Computed values

According to RPBE, a C–vacancy defect pair (C_i–V_Si) in NbSi2 (niobium disilicide) in P6222 (remark: not checked against measurements) has a formation energy relative to that of C on Si's site of 0.03 eV, a relative formation energy of C (most stable site = 0) under extreme Nb-rich conditions, at which a native defect forms at no energy cost of 0.03 eV, a relative formation energy of C (most stable site = 0) under extreme Si-rich conditions, at which a native defect forms at no energy cost of 2.30 eV and a formation energy above that of the most favorable C site, for chemical potentials at the middle of their allowed range of 0.47 eV.